Crystal; Space group; System; Method; Remark; Zn 2p binding energy shift with respect to the pristine bulk [eV]
monoclinic GaInO4Zn; P2/m; Mg on the Zn site (Mg_Zn), Ga and Zn ordered in rows, charge 0, atom: Zn with 5 O at 1.97 to 2.36 Å, 3.2 Å from the defect; HSE06 ΔSCF on r²SCAN geometries; such values missed their lab check, which had only other elements; 0.05